First-principles data

LAK on r2SCAN geometries gives an O atom (neighbours Zn at 1.86 Å (which has 3 O), Zn at 1.90 Å (4 O), Zn at 1.94 Å (4 O); 3.28 Å from the defect) at an O vacancy (charge 0; the missing O was bonded to 1 In and 3 Zn; nearest metals In at 1.3 Å, Zn at 1.7 Å, Zn at 2.4 Å, Zn at 2.6 Å and Zn at 3.5 Å) in indium zinc oxide (amorphous, 1 In per 2 Zn) (remark: such values missed their lab check; a learned potential made the glass) a quadrupole coupling C_Q of ¹⁷O of 4.93 MHz and a field-gradient asymmetry η of 0.60.
r2SCAN predicts that an O atom (bonded to 2 Ga and 1 Zn; 2.91 Å from the defect) at interstitial H (charge -1; as a hydroxyl; nearest metals Zn at 2.5 Å, Zn at 2.5 Å, In at 2.6 Å, In at 2.9 Å and In at 3.0 Å) in amorphous 4:2:3 indium-gallium-zinc oxide (remark: such values missed their lab check; a learned potential made the glass; it may ionize in a larger cell; metals trap two of the electrons, and in HSE06 such forms are almost never as stable as charge +1) has a quadrupole coupling C_Q of ¹⁷O of 5.58 MHz and a field-gradient asymmetry η of 0.60.
LAK on r2SCAN geometries gives an O atom (bonded to 4 Zn; 3.94 Å from the defect) at interstitial H (charge -1; as H on metal; nearest metals Zn at 1.7 Å, Zn at 1.8 Å, Zn at 2.6 Å, Zn at 3.3 Å and Zn at 3.3 Å) in gallium zinc oxide (amorphous, 1 Ga per 5 Zn) (remark: such values missed their lab check; a learned potential made the glass; usually not the lowest form at this charge) a quadrupole coupling C_Q of ¹⁷O of 2.39 MHz.
LAK on r2SCAN geometries gives an O atom (bonded to 2 In and 2 Zn at 1.91 to 2.32 Å) in amorphous 5:1:6 indium-gallium-zinc oxide (sample 4, generated by quenching, no defect introduced) (remark: such values missed their lab check; a learned potential made the glass; the sign means little, as η is near 1) a quadrupole coupling C_Q of ¹⁷O of -2.22 MHz.
r2SCAN predicts that an O atom (bonded to 3 In; 3.40 Å from the defect) at an O vacancy holding one H (charge -1; as H on metal; the missing O was bonded to 3 In; nearest metals In at 1.9 Å, In at 2.0 Å, In at 2.4 Å, In at 2.7 Å and Zn at 4.0 Å) in amorphous In-Zn oxide (In:Zn = 5:1) (remark: such values missed their lab check; a learned potential made the glass; the structure isn't a minimum in HSE06; it may ionize in a larger cell; metals trap two of the electrons, and in HSE06 such forms are almost never as stable as charge +1) has a quadrupole coupling C_Q of ¹⁷O of 6.18 MHz and a field-gradient asymmetry η of 0.70.
LAK on r2SCAN geometries predicts that an O atom (bonded to 3 In and 1 Zn at 2.00 to 2.35 Å) in amorphous InGaZnO4 (defect-free, quenched sample 2) (remark: such values missed their lab check; a learned potential made the glass) has a quadrupole coupling C_Q of ¹⁷O of -1.65 MHz.
LAK on r2SCAN geometries predicts that an O atom (of a hydroxyl; neighbours Ga at 1.90 Å (which has 4 O), Ga at 1.93 Å (5 O); H at 0.996 Å; 1.0 Å from the defect) at an O vacancy holding two H (charge +2; as one H on metal and a hydroxyl; the missing O was bonded to 2 Ga and 2 Zn; nearest metals Ga at 1.8 Å, Zn at 2.2 Å, Ga at 2.3 Å, Zn at 2.5 Å and Ga at 3.2 Å) in gallium zinc oxide (amorphous, 5 Ga per 1 Zn) (remark: such values missed their lab check; a learned potential made the glass; the sign means little, as η is near 1) has a quadrupole coupling C_Q of ¹⁷O of 6.09 MHz and a field-gradient asymmetry η of 0.92.
LAK on r2SCAN geometries predicts that an O atom (bonded to 1 In and 2 Ga; 2.47 Å from the defect) at interstitial H (charge +1; as a hydroxyl; nearest metals Ga at 2.4 Å, In at 2.6 Å, Ga at 2.9 Å, In at 3.0 Å and In at 3.2 Å) in amorphous In-Ga oxide (In:Ga = 1:1) (remark: such values missed their lab check; a learned potential made the glass) has a quadrupole coupling C_Q of ¹⁷O of 4.21 MHz.